Simulation summary

orthorhombic Bi2 O5 Rb2 (#55) by DFT-r2SCAN => imaginary part of the interband dielectric function averaged over 800–2500 nm 2.7, average 700–1350 nm optical absorption per particle volume for a small spherical nanoparticle in water 20.9 μm² per μm³, average 400–700 nm optical absorption per particle volume for a small spherical nanoparticle in water 15.4 μm² per μm³
cubic C7 Mo2 Nb6 (#212) by DFT-r2SCAN => imaginary part of the interband dielectric function averaged over 800–2500 nm 59.9, average 700–1350 nm optical absorption per particle volume for a small spherical nanoparticle in water 3.9 μm² per μm³, average 400–700 nm optical absorption per particle volume for a small spherical nanoparticle in water 16.3 μm² per μm³